Computed values

| crystal | space group | case | method | remark | result |
|---|---|---|---|---|---|
| Ag3PdZn4 | No. 166 | - | SevenNet-0 (machine-learned potential) | - | average volume per atom 16.1 Å³/atom |
| Ba2SnTiO6 | No. 38 | Ti_Ba⁰, supercell size: 30 atoms | HSEsol | doubtful: the moment doesn't fit the electron count, so bands are partly filled on this k-mesh | theoretical largest E_g near the Fermi energy 1.646 eV; theoretical HOMO-LUMO gap 0.000 eV; total spin moment m_s of the cell 1.25 μB; highest spin magnetic moment among all atomic sites 0.645 μB |
| MgCd3Se2Te2 | P3m1 | - | DFT-PBE | - | direction-averaged hole mass m_h (harmonic mean) 0.210 m₀; G_VRH 13.67 GPa; Hill Young's modulus E_H 36.73 GPa; C11 58.36 GPa; C12 31.70 GPa |
| ordered Hf0.25Ti0.75SO | No. 65 | - | DFT-PBE | - | maximum zone-centre phonon frequency ω_max of the modelled cell 663.7 cm-1 |
| Y2O3 | - | (100)-oriented slab, t ≈ 11 Å, outermost O atoms replaced with Se | HSE06@PBE | - | theoretical E_g^dir 2.378 eV |
| LaSiGeNbO8 | I-4m2 | - | SevenNet-0 (machine-learned potential) | - | maximum zone-centre phonon frequency ω_max of the modelled cell 982.1 cm-1; alloy formation enthalpy from the I-4m2 parent compounds LaSi2NbO8 and LaGe2NbO8 -12.54 meV per atom |
| ordered Ge0.25Si0.75(11-20) surface | No. 160 | slab thickness 3.9 Å, H-passivated | RPBE | - | theoretical energy band gap 2.18 eV |
| Cu | - | (111)-oriented slab, t ≈ 10 Å, outermost Cu atoms replaced with Ni | DFT-r2SCAN | - | electronic density of states near the Fermi level (within about 0.2 eV) 0.712 states/eV per atom |